{"compound": "zinc silicon diphosphide (ZnSiP2)", "space_group": "Fdd2", "method": "r2SCAN", "atomic volume [A^3/atom]": 18.9}
{"compound": "Al2InAs2Sb (1 0 0) surface", "space_group": "I-4m2", "system": "t_film = 10.6 Å", "method": "optB86b-vdW", "IP [eV]": 5.00}